Calculated properties

- Br<sub>5</sub>Rh<sub>2</sub>Te (C2/m, no. 12): an optimally tuned hybrid with spin-orbit coupling theoretical band gap 2.06 eV
- TiVBr<sub>6</sub> (titanium vanadium bromide) (P4<sub>2</sub>/m, no. 84): r2SCAN+U+rVV10 energy of formation -1.21 eV per atom
- BaSrTc<sub>2</sub>O<sub>6</sub> (barium strontium technetium oxide) (Fm-3m, no. 225): HSE06 largest atomic moment 1.60 μB, magnetisation 0.00 T, lead of parallel spins over the best other order -390 meV per magnetic atom
- SSe<sub>4</sub>U<sub>2</sub> (P4<sub>2</sub>/nmc, no. 137): r2SCAN (remark: the magnetic order is undecided) largest atomic moment 2.21 μB, magnetisation 0.00 T, size of the spin polarisation at Fermi level 0.0 %, lead of parallel spins over the best other order -2 meV per magnetic atom